Calculated properties

With evGW0@r2SCAN, we obtain for BaO6SnTe (space group #188) (lattice fixed to that of BaGeTeO6) a calculated smallest direct gap of 6.438 eV.
With r2SCAN, we obtain for CoF6Fr (space group #148) (lattice fixed to that of FrRhF6) a lowest optical phonon at the zone centre (negative if imaginary) of -126.1 cm⁻¹.
Calculations on Cd3P4Sb4Zn (space group #1) with MACE-MPA-0 (machine-learned potential) yield a transverse speed of sound in a polycrystal of 1.514 km/s and an elastic Debye temperature of 169.0 K.
With PET-MAD-S 1.6 (machine-learned potential), we obtain for AgCs2F4Rb (space group #71) a volume of 23.0 Å³/atom.
With BEEF-vdW, we obtain for Bi2NiPd8Pt (space group #12) a formation energy of -0.15 eV/atom.
With PBEsol, we obtain for Ag2S3TeTiZn (space group #8) (remark: without LO-TO splitting) a highest zone-center phonon frequency of 397 cm-1.
With PBEsol, we obtain for Pb3Se3SnTe (space group #160) a formation energy of -0.34 eV/atom.
Calculations on BaF6SrZn (space group #44) with evGW0@r2SCAN yield a calculated smallest direct gap of 8.857 eV.
Calculations on Be2F3I (space group Cm) with rVV10 yield a shear modulus (Hill average) of 6.74 GPa, a Young's modulus (Hill average) of 17.44 GPa and a Poisson's ratio (Hill average) of 0.293.
Calculations on N2TaV (space group #31) with LAK yield a density of states within about 0.2 eV of the Fermi level of 0.409 states/eV per atom.
With LAK, we obtain for La2Mn2O3S2 (space group #139) a net magnetic moment of 0.00 μB/atom.
Calculations on 3R-MoTe2 (space group R3m) with LDA (remark: doubtful: it includes the strain energy of another functional's geometry) yield an energy relative to the trigonal prismatic (2H) structure of 4.87 meV/atom.
With HSE12, we obtain for C3Ca2Sc (space group #71) (remark: without LO-TO splitting) a highest zone-center phonon frequency of 1473 cm-1.
Calculations on Hf2MoCu (space group P4/mmm) (on the lattice of Hf2MoPt) with r2SCAN yield a resistivity from phonons at 300 K (in the basal plane) of 29.54 μΩ cm, a resistivity from phonons at 300 K (along c) of 26.90 μΩ cm, an electron-phonon coupling constant λ of 0.654 and an electrons' mean free path at 300 K of 3.591 nm.
With r2SCAN, we obtain for Ga4Pd3Y (space group #123) a formation energy of -0.64 eV/atom.
Calculations on AlCa2O6Sb (space group #12) with BLYP (remark: doubtful: it includes the strain energy of another functional's geometry) yield a formation energy of -2.60 eV/atom.
Calculations on ditantalum silicide (Ta2Si) (space group #164) (ε_biax = -3% in the (10-10) plane, all other strains zero) with HSE06 yield a density of states within about 0.2 eV of the Fermi level of 0.289 states/eV per atom, a mean Fermi velocity of 5.641 10⁵ m/s, an energy relative to the unstrained cell of 43.61 meV/atom and a mean in-plane stress, positive in tension of -14.23 GPa.
Calculations on AlNi6Zr (space group #123) (P = 8 GPa) with MACE-MPA-0 (machine-learned potential) yield a volume of 11.8 Å³/atom.
With HISS, we obtain for NaIr2 (space group Fd-3m) a Poisson's ratio (Hill average) of 0.345.
Calculations on Sn3Se4Te2 (space group P-3m1) (+1.6% uniaxial strain along [11-20]) with rVV10 (remark: doubtful: it relaxed to a cell whose proportions differ from the given one's by over 8%; without LO-TO splitting) yield a highest zone-center phonon frequency of 200 cm-1.
With HSE06, we obtain for copper selenophosphate (Cu3PSe4) (space group #121) a formation energy of -0.27 eV/atom.
Calculations on AsCd2I (space group #122) (P = 3 GPa) with HSE06 yield a change in volume of -7.835 %.
With PBEsol, we obtain for CHf2N2Ti (space group #107) (remark: without LO-TO splitting) a highest zone-center phonon frequency of 619 cm-1.
With LDA, we obtain for As2BaHgSr (space group #36) (remark: doubtful: the gap is so narrow that the bands may be crossed or inverted) a calculated band gap of 0.02 eV.
Calculations on CoAuBi3 (space group P21/m) (+2% biaxial strain in the (001) plane) with HSE06 yield a calculated band gap of 0.00 eV.
Calculations on Ga4P3As (space group P3m1) (+1% biaxial strain in the (11-20) plane, other dimensions held) with PBEsol (remark: doubtful) yield a mean electronic relative permittivity of 11.13 and a long-wavelength refractive index (mean over directions) of 3.336.
With LDA, we obtain for Al5AsN2P2 (space group #119) (P = 3 GPa) (remark: without LO-TO splitting) a highest zone-center phonon frequency of 642 cm-1.
Calculations on La2Ir2Cu (space group Immm) with r2SCAN yield an electron-phonon coupling constant λ of 0.705 and an electrons' mean free path at 300 K of 3.991 nm.
With HSE06, we obtain for CGe4Si3 (space group #6) (ε_biax = -2.4% in the (100) plane) a calculated band gap of 0.00 eV.
Calculations on L21 AlFe2Nb (ε_biax = -1% in the (110) plane) with OFR2 yield a volume of 12.3 Å³/atom.
Calculations on O6SnTiZn2 (space group #146) with r2SCAN yield a lowest optical phonon at the zone centre (negative if imaginary) of 121.3 cm⁻¹.
With HSE06, we obtain for As4CdPb2Zn (space group #82) (lattice fixed to that of MgZnPb2As4) a density of states within about 0.2 eV of the Fermi level of 0.014 states/eV per atom.